Task: estimate the SevenNet-l3i5 (machine-learned potential) result for Cu2O3 (space group Fdd2).
Answer: lowest optical phonon frequency at Γ (imaginary shown as negative) 108.9 cm-1

Task: estimate the hybrid DFT (HSE06) result for SnCoHf$_2$ (space group P2$_1$/m) (remark: doubtful: it includes the strain energy of another functional's geometry).
Answer: ΔE$_f$ -0.25 eV/atom

Q: What does PET-OMat-S (machine-learned potential) give for IrSbP (space group P2$_1$/c)?
A: The volume per atom is 19.0 Å³ per atom.

Task: estimate the rVV10 result for a sheet of Bi3S4 (space group R-3m) (2 layers) (remark: doubtful).
Answer: work function 5.02 eV

Task: estimate the v2-sregTM result for a 2D sheet of SnMn$_2$S$_6$ (space group C2/m) (1L).
Answer: highest spin magnetic moment among all atomic sites 2.955 μB

Task: estimate the DFT (r2SCAN) result for a hexagonal LaH$_3$O$_3$(0001) slab (9.5 Å thin film).
Answer: ionization energy 5.67 eV

Task: estimate the hybrid DFT (HSE06) result for a GeSiN$_2$O(010) slab (space group Cc) (8.5 Å thin film).
Answer: E$_{vac}$ − E$_{CBM}$ 3.55 eV

Q: What does optPBE-vdW give for a neutral germanium vacancy (site 1 of 2) in Si$_4$CGe$_3$ (space group P$\bar{4}$m2) (64-atom simulation cell, with respect to the elemental phases) (remark: doubtful: it includes the strain energy of another functional's geometry)?
A: The E$_{form}$ is 1.18 eV.

Task: estimate the DFT (LDA) result for a 2D sheet of PbGeI$_4$ (space group C2/m) (1L).
Answer: ionization energy 6.39 eV

Task: estimate the hybrid DFT (HSE06) result for a potassium chromite(11$\bar{2}$0) slab (space group P6$_3$/mmc) (6.1 Å thin film) (remark: not the ground state).
Answer: ionization energy 2.86 eV

Task: estimate the DFT-PBEsol result for Hf5Ti3C8 (space group C2/m).
Answer: volume per atom 12.1 Å³ per atom

Q: What does AM05 give for Mo$_5$W$_6$Nb (space group Immm)?
A: The D(E) averaged from about 0.4 eV below to about 0.4 eV above E$_F$ is 0.492 states/eV per atom.

Q: What does BEEF-vdW give for a neutral zinc vacancy (site 2 of 3) in Zn$_3$Sr$_4$Si (space group Pmm2) (supercell of 32 atoms)?
A: The D(E) averaged from about 0.4 eV below to about 0.4 eV above E$_F$ is 0.802 states/eV per atom.

Q: What does AM05 give for AuRhTa$_{12}$Sb$_2$ (space group Pmm2)?
A: The D(E) averaged from about 0.4 eV below to about 0.4 eV above E$_F$ is 0.834 states/eV per atom.

Task: estimate the PET-OMat-S (machine-learned potential) result for Co$_3$RhRu$_3$ (space group R3m).
Answer: ΔE$_f$ 0.16 eV/atom

When Cu3Mg2Ge (P63/mmc) is measured, a = 5.058, c = 8.051 Å (Cu3Mg2Si type, hexagonal, single crystal).
Task: estimate the DFT (r2SCAN) result for Cu$_3$Mg$_2$Ge (space group P6$_3$/mmc).
Answer: cell parameter a 5.018 Å and c-axis lattice parameter 7.970 Å

Q: What does DD-RSH-CAM give for a selenium substitutional on iodine (5-fold site) in cesium calcium iodide (space group Cmcm) (1 in every 18 substituted) (remark: doubtful)?
A: The theoretical widest band gap in the vicinity of the Fermi level is 3.332 eV.

Task: estimate the DFT-PBEsol result for a neutral germanium vacancy (site 1 of 6) in Sn$_3$Ge$_3$Si (space group P1) (supercell of 42 atoms).
Answer: average outward breathing displacement of the defect's nearest neighbours -0.479 Å and displacement d$_{max}$ of the most displaced host atom 2.015 Å

Q: What does DFT-PBEsol give for a neutral manganese vacancy (site 1 of 2) in CrMn$_2$GeS$_6$ (space group R3) (supercell of 30 atoms)?
A: The D(E) averaged from about 0.4 eV below to about 0.4 eV above E$_F$ is 0.488 states/eV per atom, the spin polarisation of the electronic states near the Fermi level is -42.43 %, the net μ$_{spin}$ per cell is 19 μB and the highest spin magnetic moment among all atomic sites is 2.439 μB.

Q: What does hybrid DFT (HSE06) give for a Zn$_2$Ag$_2$MgSr(11$\bar{2}$0) slab (space group P$\bar{3}$m1) (4.5 Å thin film) (remark: doubtful: it includes the strain energy of another functional's geometry)?
A: The γ$_{surf}$ is 0.78 J/m^2.

Q: What does PET-OMat-S (machine-learned potential) give for Hg$_4$Cd$_2$Mg$_2$Te$_7$Se (space group I4mm)?
A: The Debye temperature (elastic) is 164.3 K.

Q: What does DFT (r2SCAN) give for a neutral interstitial hydrogen atom in Ta$_3$Ba$_4$LiO$_{12}$ (space group Im$\bar{3}$m) (40-atom simulation cell, with respect to the elemental phases)?
A: The E$_{form}$ is 1.47 eV.

Task: estimate the hybrid DFT (HSE06) result for neutral nitrogen on the carbon site in Nb$_2$Ti$_2$CN$_3$ (space group P4/mmm) (32-atom simulation cell, with respect to the elemental phases) (remark: doubtful: it includes the strain energy of another functional's geometry).
Answer: E$_{form}$ -1.09 eV

Q: What does DFT (r2SCAN) give for Pt$_2$MnTa (space group P4/mmm)?
A: The D(E) averaged from about 0.4 eV below to about 0.4 eV above E$_F$ is 0.390 states/eV per atom, the spin polarisation of the electronic states near the Fermi level is -38.40 % and the highest spin magnetic moment among all atomic sites is 3.136 μB.